Computed values

WO₃ in P6mm, No. 183
functional: r²SCAN+D4
net magnetization: 0.00 μB per atom

SnGeP₂Se₆ in P1, No. 1
functional: r²SCAN+rVV10
net magnetization: 0.00 μB per atom

Na2(BF4)(BH4) in C2
functional: r2SCAN
net magnetization: 0.00 μB per atom

MoO3 in Pc
functional: r²SCAN+rVV10
net magnetization: 0.00 μB per atom

LiOs₂Si₂ in I4/mmm, No. 139
functional: r2SCAN
net magnetization: 0.00 μB per atom

Au₃TlPbSb₂ in R3̄m, No. 166
functional: r2SCAN
net magnetization: 0.00 μB per atom

BaCaTi2O6 in R3
functional: r2SCAN
net magnetization: 0.00 μB per atom

BaYbNi₂P₂ in P3̄m1, No. 164
functional: r2SCAN
net magnetization: 0.00 μB per atom